First-principles data

At the mBEEF level, trigonal Ta₃Nb₄C₂N₅ (P3m1) shows a density of electronic states g(E) within roughly 0.4 eV on either side of the Fermi level of 0.361 states/eV per atom.
According to TM, trigonal Rh₂Pt (P-3m1) has a theoretical VBM–CBM gap of 0.00 eV.
According to PET-OMat-S (machine-learned potential), antimony incorporated on the vanadium sublattice in trigonal CV₂ (P-3m1) (sublattice concentration 1/18) has a substitution energy of 3.91 eV.
At the HSE06 level, orthorhombic Rb₃TaSe₂Po₂(110) surface (Fmm2) (12.7-Å-thick slab) shows an E_vac − E_CBM of 2.95 eV.
According to r²SCAN, trigonal MoZnInF₆(11-20) surface (P312) (5.5-Å-thick slab) has a magnetic moment per atom of 0.33 μ_B/atom.
At the PBEsol level, the (110) surface of RbKBrI (P4/mmm) (13.8 Å film) shows a surface energy of 0.10 J/m².
At the r²SCAN+D3(BJ) level, tellurium incorporated on the selenium sublattice (site 8 of 9) in trigonal VPt₄SSe₉ (P3m1) (sublattice concentration 1/27) shows a length of lattice vector a of 3.697 Å, a c of 26.52 Å, an avg. dopant–NN distance (3 neighbors) of 2.619 Å and a relative change in mean atomic volume of 1.201 %.
According to PBEsol, Sn substituting for Sb in Au3Sb2 (Ibam) (1 in 12) has a substitution energy of -0.32 eV.
According to r²SCAN+rVV10, a neutral lead-on-selenium antisite (site 1 of 3) in trigonal Pb₄Cd₂Se₅Te (P-3m1) (36-atom supercell, referenced to the pure elements) has a ΔEf of 2.71 eV.
According to DD-RSH-CAM, gallium incorporated on the scandium sublattice in orthorhombic ScSCl (Pmmn) (sublattice concentration 1/8) has a theoretical max. energy gap near EF of 3.321 eV and a theoretical energy gap between occupied and unoccupied states of 3.321 eV.
At the HISS level, tetragonal CeRh₂Ge₂(100) surface (I4/mmm) (8.2-Å-thick slab) shows a theoretical VBM–CBM gap of 0.00 eV.
At the PBEsol level, hexagonal Mo₂CuAl₃ (P6₃/mmc) shows a V/N of 13.8 Å3/atom.